{"formula": "K₂HfF₄BrCl", "sg": "Cm, #8", "xc": "DFT (PBEsol)", "static dielectric constant": 8}
{"formula": "AgZn2AlSe4", "sg": "I-42m", "xc": "DFT (r2SCAN)", "static dielectric constant": 9}